| crystal | functional | remark | net spin magnetic moment (q = +1) [Bohr magnetons] | nearest-neighbor C–Mo distance in charge state +1 [angstrom] | Bader charge on C (q = +1) [e] | net spin magnetic moment (q = 0) [Bohr magnetons] | nearest-neighbor C–Mo distance in charge state 0 [angstrom] | Bader charge on C (q = 0) [e] |
|---|---|---|---|---|---|---|---|---|
| C on Se's site beside a vacancy of Se in the same plane in free-standing monolayer 2H-MoSe2 | HSE06 | such sites, shapes and spins missed their lab check | 1 | 1.97 | -0.94 | 0.0 | 2.00 | -0.93 |